Calculated properties

hexagonal zinc telluride [#186] (+3% biaxial strain in the (11-20) plane) was studied in PBEsol+D3, where its hole conductivity effective mass (directional harmonic mean) equals 0.214 mₑ, its strain energy per atom equals 14.16 meV/atom and its avg. in-plane stress (+ = tension) equals 2.648 GPa. In the lab, unstrained ZnTe (zincblende, F-43m) shows a hole mass of 0.65 m_e.

Ca₂HfS₄ [#55] (on the lattice of Sr2HfS4) was studied in mBEEF, where its hole conductivity effective mass (directional harmonic mean) equals 0.798 mₑ.

Within DFT-PBEsol, Al₄SbSe₃ [#139] is found to have an E_form of -0.38 eV atom⁻¹.

Within DFT (LDA), a sheet of Mo2S2SeTe (remark: doubtful) is found to have an ionisation energy of 5.74 eV.

CdSn₄Se₅ [#87] was studied in DFT-r2SCAN, where its E_form equals -0.45 eV atom⁻¹.

Within AM05, NiRhAl2 [Fm-3m] is found to have a D(E) averaged from about 0.2 eV below to about 0.2 eV above EF of 0.604 states/eV per atom and a Fermi velocity averaged over the Fermi surface of 4.901 10⁵ m/s.

BaLa₂O₄ [#63] was studied in PBEsol+D3 (remark: doubtful: it includes the strain energy of another functional's geometry), where its E_form equals -3.33 eV atom⁻¹.

BeFe2Si [Fm-3m] was studied in OFR2, where its E_form equals -0.34 eV atom⁻¹.

Within DFT-PBEsol, CaAuCd₃ [#107] is found to have an E_form of -0.34 eV atom⁻¹.

In₃Al₂As₂Sb₃ [#8] (+1% biaxial strain in the (001) plane) was studied in DFT-HSE06, where its lattice parameter a equals 14.69 angstrom, its b-axis length equals 4.429 angstrom, its lattice constant c equals 10.76 angstrom, its mass per unit volume equals 5.022 g/cm^3, its mean nearest-neighbor separation equals 2.618 angstrom and its shortest bond length from As to its first coordination sphere equals 2.495 angstrom.

Ba₂IrPtO₆ [#225] was studied in DFT-PBEsol, where its atomic volume equals 13.3 A^3/atom.

Within PET-MAD-S 1.6 (machine-learned potential), Ga₅AlAs₂Sb₄ [#5] (remark: without LO-TO splitting) is found to have an ω_max(Γ) of 335 cm-1.

SrFeAlSe₄ [#125] (at 3 GPa) was studied in AM05, where its magnetization M equals 0.66 μB/atom.

Ga₂Al₄AsBi₅ [#156] (on the lattice of Ga2Al4AsSb5) was studied in PET-OMAD-S (machine-learned potential), where its elastic modulus C44 equals 16.66 GPa, its νH equals 0.364, its longitudinal sound speed in the polycrystalline material equals 3.573 km/s, its polycrystalline shear wave velocity equals 1.650 km/s and its Debye temperature derived from elastic moduli equals 182.6 K.

Within DFT-r2SCAN, CaTaO₂ [#12] is found to have an E_form of -2.22 eV atom⁻¹.

Rh₂CoGe [#139] was studied in DFT-r2SCAN (remark: doubtful: it relaxed to a cell whose proportions differ from the given one's by over 8%), where its elastic modulus C12 equals 126.0 GPa, its elastic modulus C13 equals 206.2 GPa, its elastic modulus C33 equals 263.9 GPa, its elastic modulus C44 equals 111.2 GPa, its largest on-site spin moment equals 2.047 μ_B and its νH equals 0.351.